compound  case  method  remark  harmonic free energy of adsorption at 10 Pa (200 °C) [eV]  harmonic free energy of adsorption at 10 Pa (300 °C) [eV]  harmonic free energy of adsorption at 10 Pa (400 °C) [eV]
BH3* on Ru(0001)  -  optB88-vdW//rev-vdW-DF2  the same calculation in rev-vdW-DF2 missed its lab check on binding energies  -1.58  -1.32  -1.07
CH3OH/δ-Ni2Si(100) (Ni-terminated, axes b < a < c)  -  r²SCAN+rVV10//rev-vdW-DF2  the same calculation in rev-vdW-DF2 missed its lab check on binding energies  0.19  0.42  0.65
chd adsorbed on Al-terminated Al3Ti(110)  chd: 1,3-cyclohexadiene  optB88-vdW//rev-vdW-DF2  the same calculation in rev-vdW-DF2 missed its lab check on binding energies  0.42  0.68  0.93
SiH3I on (131)-oriented C54 TiSi2 with a mixed Si/Ti terminating layer (crystal axes chosen so that a < b < c)  -  rev-vdW-DF2  this method missed its lab check on binding energies; some starts fell apart, so it may be short-lived  -0.52  -0.26  -0.01